monoclinic (P21/c) HfO2 with Sn on 6.25% of the cation sites, clamped to the polar phase's (111) plane at -2% biaxial strain, in its own lowest orientation, one quasi-random Hf30Sn2O64 cell / r2SCAN+rVV10 (remark: not checked against measurements; the monoclinic phase is strongly distorted) / energy referenced to the polar Pca21 film: 2.6 meV per formula unit
the gas-phase protolysis InF2I + HI → InFI2 + HF / PW6B95-D3(BJ)//ωB97X-D3(BJ) / ΔH$_{rxn}$ at 298 K: -88.2 kJ mol⁻¹
clean Al(111) single-crystal surface, ordered monolayer of the amine C12H27N (R-NH2 → RNH2*, R = dodecyl), coverage 4.84 molecules nm⁻², 1 per surface cell / optB88-vdW on rev-vdW-DF2 geometries (remark: this kind of calculation missed its lab check; such changes were mostly too negative; noisy by about 0.05 eV; a thicker slab binds a little more weakly; its size may be too small, as electrons can leak through the layer) / overlayer-induced change in work function ΔW: -2.65 eV
amorphous 5:1:3 indium-gallium-zinc oxide, O atom (bonded to 1 In, 1 Ga and 2 Zn; to 1 Ga and 2 Zn without the defect; 2.73 Å from the defect) at an O vacancy holding one H (charge +1; as H on metal; the missing O was bonded to 2 In and 2 Zn; nearest metals In at 1.9 Å, Zn at 2.0 Å, Zn at 2.4 Å, In at 2.6 Å and Ga at 3.5 Å) / r2SCAN (remark: such values missed their lab check; a learned potential made the glass) / ¹⁷O quadrupolar coupling constant C_Q: 2.51 MHz / EFG asymmetry parameter η: 0.68
Zr adatom on Cu(110) / RPBE (remark: the same calculation in r2SCAN+rVV10 missed its lab check on barriers; the adatom is metastable, as it's lower once it enters or rearranges the surface) / adatom migration barrier for hopping in the most favorable direction: 0.033 eV / ΔE$_{hop}$, second easiest direction: 1.749 eV / adatom–surface atom exchange barrier, E$_{ex}$: 0.022 eV
Ag(111) surface carrying 1.2 adsorbed nitrogen atoms per nm², with no termination before adsorption, reaction 1/2 N2(g) → N(surface), A = 0.86 nm² per surface cell / rev-vdW-DF2//r2SCAN+rVV10 (remark: r2SCAN+rVV10 missed its lab check) / mean energy of reaction for building up this coverage from zero: 2.87 eV
bare TiN(100), surface Ti atom (bonded to H and 5 N; 0.1 Å above the adsorbate-free surface's top heavy atom) beside the adsorbed product of the step MeOH → OMe* + H* (MeOH dissociates at a bond to H), coverage 0.86 per nm² / RPBE ΔSCF on r2SCAN+rVV10 geometries (remark: its lab check passed, but had no case like this; the program warned about the relaxation's electronic state; the product may have lower forms) / Ti 2p3/2 CLS relative to the substrate component: 0.21 eV
rhombohedral YOF (R-3m), Bi on Y's site / DD-RSH-CAM (remark: a charge may not be stable) / zero-phonon transition energy for electron capture by the q = +1 defect: 6.01 eV / relaxation energy E$_{rel}$ (electron capture, initial charge +1): 1.31 eV / mean phonon energy of the q → q − 1 electron-capture transition with q = +1: 64 meV / Huang–Rhys factor S (lower bound, electron capture, q = +1): 20.5 / classical energy barrier to non-radiative electron capture by the defect in charge state +1: 4.20 eV / photoluminescence peak energy for radiative recombination of a conduction-band electron with the defect in charge state +1: 4.70 eV
CHCHCHCHCCHCH* + O* -> CHCHCCHCHCHC* + OH* on Rh (100) / harmonic transition-state theory on optB88-vdW//rev-vdW-DF2 (remark: the same calculation in rev-vdW-DF2 missed its lab check on barriers) / log10 k$_{fwd}$ (s⁻¹ per site, unit coverages) at 200 °C: 4.2 / log10 k$_{fwd}$ (s⁻¹ per site, unit coverages) at 300 °C: 5.6 / log10 k$_{fwd}$ (s⁻¹ per site, unit coverages) at 400 °C: 6.6 / lg(k$_{rev}$/s⁻¹) at 300 °C, site-normalised, unit coverages: 4.1
heavily germanium-doped AlAs (F-43m, 1.4×10²¹ dopant atoms/cm³ on 6.25% of the arsenic sites), neutral dopants in a periodic supercell, undoped r2SCAN lattice parameters, without SOC / TASK on r2SCAN geometries (remark: not checked against measurements) / doping-induced shift of the lowest sublevel of the split valence band edge: -0.484 eV / VBM spectral weight (lowest split component): 19 % / doping-induced shift of the second-lowest VBM-derived level: 0.323 eV / weight of the second-lowest split VBM level in the spectral function: 80 %
SiO2 on Si0.75Ge0.25(001) strained to Si, Si dangling bond (backed by two Si and one Ge, a model of the Pb1 centre) near the interface, 1.0 Å into the Si0.75Ge0.25 from interface 1, total charge 0, reaction: Si-H → bare Si + H on a nearby anion / RPBE + transition-state theory with a kT/h prefactor (remark: one path at one site in one model; the same calculation in HSE06 missed its lab check) / log10(k$_{forward}$ [s⁻¹]), ZPE included, at 125 °C: -20.6 / log10(k$_{forward}$ [s⁻¹]), ZPE included, at 400 °C: -6.7 / base-10 logarithm of the reverse rate constant (s⁻¹) including zero-point energy at 125 °C: 9.0 / base-10 logarithm of the reverse rate constant (s⁻¹) including zero-point energy at 400 °C: 10.8
In diffusion along the coincidence interface between Rh (111) and the O-terminated (0001) face of α-quartz SiO$_{2}$, coincidence-site match of 13:4 surface cells, θ = 13.9°, SiO$_{2}$ strain -1.5%, -1.5% / r2SCAN (remark: this method missed its lab check; an idealized interface; metastable, as the host can rebuild around the defect; may depend on the cell's width) / Q ∥ [$\bar{1}$01] (incl. any defect formation): 2.34 eV / Q ∥ [1$\bar{2}$1] (incl. any defect formation): 2.34 eV / change in diffusion activation energy from bulk to boundary (direction of lowest activation energy): -1.09 eV / ΔQ + E$_{seg}$ for the direction of lowest activation energy, with ΔQ = Q$_{gb}$ − Q$_{bulk}$: -2.23 eV